binary-encounter-Bethe (BEB) theory on G0W0 levels//ωB97X-D3(BJ) run on gaseous SiHF, name: fluorosilylene (remark: not checked against measurements) finished: total electron-impact ionization cross section at 70 eV = 4.79 Å², total electron-impact ionization cross section at 100 eV = 4.67 Å², total electron-impact ionization cross section at 200 eV = 3.77 Å², total electron-impact ionization cross section at 500 eV = 2.26 Å², total electron-impact ionization cross section at 1000 eV = 1.38 Å²
binary-encounter-Bethe (BEB) theory on G0W0 levels//ωB97X-D3(BJ) run on gaseous hmds, name: bis(trimethylsilyl)aminyl radical (remark: not checked against measurements) finished: total electron-impact ionization cross section at 70 eV = 28.3 Å², total electron-impact ionization cross section at 100 eV = 27.1 Å², total electron-impact ionization cross section at 200 eV = 21.0 Å², total electron-impact ionization cross section at 500 eV = 12.0 Å², total electron-impact ionization cross section at 1000 eV = 7.24 Å²
binary-encounter-Bethe (BEB) theory on G0W0 levels//ωB97X-D3(BJ) run on gaseous In(O)Me, name: methyloxoindium (remark: not checked against measurements) finished: total electron-impact ionization cross section at 70 eV = 9.72 Å², total electron-impact ionization cross section at 100 eV = 9.64 Å², total electron-impact ionization cross section at 200 eV = 8.01 Å², total electron-impact ionization cross section at 500 eV = 4.94 Å², total electron-impact ionization cross section at 1000 eV = 3.07 Å²
binary-encounter-Bethe (BEB) theory on G0W0 levels//ωB97X-D3(BJ) run on gaseous SiFBr2, name: dibromofluorosilyl radical (remark: not checked against measurements) finished: total electron-impact ionization cross section at 70 eV = 12.0 Å², total electron-impact ionization cross section at 100 eV = 11.4 Å², total electron-impact ionization cross section at 200 eV = 8.85 Å², total electron-impact ionization cross section at 500 eV = 5.11 Å², total electron-impact ionization cross section at 1000 eV = 3.07 Å²
binary-encounter-Bethe (BEB) theory on G0W0 levels//ωB97X-D3(BJ) run on gaseous SnH2(CF3), name: dihydrido(trifluoromethyl)tin (remark: not checked against measurements) finished: total electron-impact ionization cross section at 70 eV = 9.40 Å², total electron-impact ionization cross section at 100 eV = 9.47 Å², total electron-impact ionization cross section at 200 eV = 8.01 Å², total electron-impact ionization cross section at 500 eV = 5.00 Å², total electron-impact ionization cross section at 1000 eV = 3.11 Å²
binary-encounter-Bethe (BEB) theory on G0W0 levels//ωB97X-D3(BJ) run on gaseous SeH(NH2), name: amidohydridoselenium (remark: not checked against measurements) finished: total electron-impact ionization cross section at 70 eV = 7.64 Å², total electron-impact ionization cross section at 100 eV = 7.22 Å², total electron-impact ionization cross section at 200 eV = 5.51 Å², total electron-impact ionization cross section at 500 eV = 3.13 Å², total electron-impact ionization cross section at 1000 eV = 1.87 Å²
binary-encounter-Bethe (BEB) theory on G0W0 levels//ωB97X-D3(BJ) run on gaseous Bi(SiH3)3, name: tris(silyl)bismuth (remark: not checked against measurements) finished: total electron-impact ionization cross section at 70 eV = 19.6 Å², total electron-impact ionization cross section at 100 eV = 17.8 Å², total electron-impact ionization cross section at 200 eV = 12.7 Å², total electron-impact ionization cross section at 500 eV = 6.91 Å², total electron-impact ionization cross section at 1000 eV = 4.05 Å²
binary-encounter-Bethe (BEB) theory on G0W0 levels//ωB97X-D3(BJ) run on gaseous Zn(CH2Ph)Cl, name: (benzyl)chlorozinc (remark: not checked against measurements) finished: total electron-impact ionization cross section at 70 eV = 22.9 Å², total electron-impact ionization cross section at 100 eV = 22.3 Å², total electron-impact ionization cross section at 200 eV = 18.0 Å², total electron-impact ionization cross section at 500 eV = 10.9 Å², total electron-impact ionization cross section at 1000 eV = 6.71 Å²